DFT results

PBE predicts that the (010) surface of GaAlN2 (Cm) (6.3 Å film) has an electron affinity of 3.64 eV.
SevenNet-0 (machine-learned potential) predicts that a neutral zinc vacancy defect (VZn) (site 1 of 6) in Zn2SSe (Cm) (pure-element reservoirs, 36-atom supercell) has a formation energy of 2.31 eV.
PBEsol gives a neutral Nb-on-V antisite (site 2 of 3) in NbVN2 (P-6) (36-atom cell) a density of states within about 0.4 eV of the Fermi level of 0.173 states/eV per atom.
RPBE+D3 gives nitrogen-site oxygen (ON) in Ca2NH (P-3m1) (1-in-9 replacement) (remark: doubtful: it includes the strain energy of another functional's geometry) a substitution energy of -3.07 eV.
SevenNet-l3i5 (machine-learned potential) predicts that In substituting for Al in V2AlC MAX phase (P63/mmc) (1 in 8) has a substitution energy of 0.71 eV.
MACE-MPA-0 (machine-learned potential) gives HfTiO4(100) (P-421m) (4.8 Å thick layer) a surface energy of 0.79 J/m².
PBEsol predicts that ZrHfO4 (I-4m2) has a volume of 14.1 Å³ per atom.
LDA predicts that InAg3O2 (R-3m) has a density of states within about 0.4 eV of the Fermi level of 0.105 states/eV per atom.
r2SCAN gives SnZnSi2O6(001) (C2/c) (10.2 Å thick layer) an ionization energy of 6.23 eV.
PBEsol predicts that ilmenite-type MgGeO3(11-20) (R-3) (9.9 Å thick layer) has a surface energy of 1.52 J/m².
rev-vdW-DF2 predicts that CuSnO2 (P4mm) has a lattice constant a of 3.849 Å, a lattice constant c of 4.192 Å, a density of 5.728 g/cm³, a mean distance to the nearest neighbour of 2.032 Å and a mean spacing of the layers of 4.192 Å.
PBE predicts that Pt substituting for Co in B20 CoGe (P213) (1 in 16) has a substitution energy of 0.13 eV.
HSE06 gives beta-quartz BeF2(10-11) (10.0 Å thick layer) a computed smallest direct gap of 8.443 eV.
r2SCAN predicts that tantalum-site scandium (ScTa) (site 3 of 3) in ZrTa5C6 (P-3m1) (20% Sc doping) has a lattice constant a of 3.197 Å, a lattice constant c of 15.76 Å, a mean distance from the doped site to its 6 nearest neighbours of 2.328 Å and a change in volume per atom of 1.785 %.
PBE gives CdSnO3 (C2/m) an electron effective mass of 0.19 electron masses.
PBE predicts that a neutral O interstitial in tetragonal ZrOS (P4/nmm) (24-atom cell) has a computed widest gap near the Fermi level of 1.098 eV and a computed gap between filled and empty levels of 1.098 eV.
PBEsol gives Ti3Co3SiGe2 (P-6) a density of states within about 0.4 eV of the Fermi level of 0.744 states/eV per atom.
r2SCAN gives the (100) surface of TiWO5 (Pmn21) (9.4 Å film) an electron affinity of 5.34 eV.
PET-OMAD-S (machine-learned potential) predicts that a freestanding sheet of Bi4Sb2Te2S7 has a formation energy of -0.25 eV per atom.
r2SCAN+D3(BJ)-ATM predicts that Ga2BSbAs2(11-20) (P3m1) (7.8 Å thick layer) has an ionization energy of 5.07 eV.
PBE predicts that ScS (R-3m) (under +3% of biaxial strain in the (111) plane) has a density of states within about 0.4 eV of the Fermi level of 0.579 states/eV per atom.
PBEsol predicts that Zr2CAl MAX phase(10-10) (P63/mmc) (14.2 Å thick layer) has a computed band gap of 0.00 eV.
LDA predicts that a freestanding sheet of 3R-WS2 (1 ML) has a hole mass (harmonic mean over directions) of 0.421 m_e.
PBEsol predicts that the (010) surface of ZrNiSi2 (Pmn21) (11.3 Å film) has a surface energy of 2.31 J/m².
HSE06 gives cubic GaN(110) (8.0 Å thick layer) a computed smallest direct gap of 2.699 eV. When bulk GaN (zincblende, F-43m) is measured, the band gap is 3.3 eV (low temperature).
PBE predicts that a thin film exposing the (110) face of InBi (ca. 10 Å thick, outermost bismuth exchanged for arsenic) has an ionization energy of 4.57 eV.
r2SCAN gives Li2RhPtGa4(10-10) (R-3m) (3.8 Å thick layer) a surface energy of 1.03 J/m².
AM05+SOC predicts that Sn5Si3Ge2 (R3m) has a density of states within about 0.4 eV of the Fermi level of 0.170 states/eV per atom.
r2SCAN gives a neutral Sr vacancy in SrSiO3 (Pm-3m) (40-atom cell) a mean outward shift of the defect site's first shell of neighbours of 0.013 Å and a largest shift of a host atom of 0.089 Å.
optB86b-vdW predicts that LiZrTa(10-10) (P63/mmc) (16.5 Å thick layer) has a density of states within about 0.2 eV of the Fermi level of 0.960 states/eV per atom.
PBE+D3(BJ) predicts that a freestanding sheet of GaS (R-3m) (2-layer slab) has an ionization energy of 5.91 eV. Experiment gives GaS (P63/mmc) an ionisation energy of 6.5 eV.
LDA predicts that PbSnO2 (P4mm) has a volume of 17.6 Å³ per atom.